Simulation summary

GGA-PBEsol gives F diffusion along the Ir(111)/Ta-terminated WC-type TaN(0001) coincidence interface (16:13 lattice match, 13.9° rotation, strains of 2.7% and 2.7% in TaN) (remark: the same calculation in r2SCAN missed its lab check; an idealized interface; metastable, as the host can rebuild around the defect) a migration barrier of the pair of substitutional F and a vacancy on Ir sites (along [-101]) of 2.98 eV and a migration barrier of the pair of substitutional F and a vacancy on Ir sites (along [1-21]) of 2.98 eV.